KInSn₂S₆ (potassium indium tin sulfide) [C2/m]; r2SCAN; energy given off on taking up O2: 4.12 eV per molecule; mass that the first step takes up as O2: 16.4 %
K₄Sr₂SnAs₄ (potassium strontium tin arsenide) [P6₃cm]; r2SCAN+rVV10; energy given off on taking up O2: 7.92 eV per molecule; mass that the first step takes up as O2: 3.6 %
Zn₂P₂S₆ [C2/m]; r2SCAN+D4; energy given off on taking up O2: 6.19 eV per molecule; mass that the first step takes up as O2: 2.5 %
TlRhSn₂S₆ (thallium rhodium tin sulfide) [Cmcm]; r2SCAN+rVV10; energy given off on taking up O2: 4.19 eV per molecule; mass that the first step takes up as O2: 6.5 %
intermetallic LiMgNiIn [F4̄3m], species: O2; r2SCAN; energy given off on taking up O2: 11.59 eV per molecule; mass that the first step takes up as O2: 4.7 %
Se₂S [C2]; r2SCAN+rVV10 (remark: the crystal is unstable); energy given off on taking up O2: 3.31 eV per molecule
IrAsTe [Pmn2₁]; r2SCAN+D4 (remark: the crystal is unstable); energy given off on taking up O2: 3.03 eV per molecule
Dy₂Au₃Si₃ (dysprosium gold silicide) [Amm2]; r2SCAN; energy given off on taking up O2: 9.65 eV per molecule; mass that the first step takes up as O2: 4.0 %
Cs₃Sb₂Te₃ [R3]; r2SCAN+rVV10 (remark: the crystal is unstable); energy given off on taking up O2: 5.51 eV per molecule
K₄Ra₂SnAs₄ (potassium radium tin arsenide) [P6₁]; r2SCAN+rVV10; energy given off on taking up O2: 6.91 eV per molecule; mass that the first step takes up as O2: 6.2 %
CuMn₇O₁₂ (copper manganese oxide) [P1], species: O2; r2SCAN; energy given off on taking up O2: 3.22 eV per molecule; mass that the first step takes up as O2: 5.0 %
RhAsTe [P2₁3]; r2SCAN+rVV10; energy given off on taking up O2: 3.25 eV per molecule; mass that the first step takes up as O2: 5.9 %
CsLaCdTe3 [Cmcm]; r2SCAN; energy given off on taking up O2: 6.85 eV per molecule; mass that the first step takes up as O2: 1.4 %
KAs₂Te [C2/c]; r2SCAN+rVV10; energy given off on taking up O2: 4.91 eV per molecule; mass that the first step takes up as O2: 3.4 %
WMoTe₄ (tungsten molybdenum telluride) [P6̄m2]; r2SCAN (remark: the crystal is unstable); energy given off on taking up O2: 6.13 eV per molecule
OsAsP [Pmn2₁]; r2SCAN; energy given off on taking up O2: 5.21 eV per molecule; mass that the first step takes up as O2: 13.5 %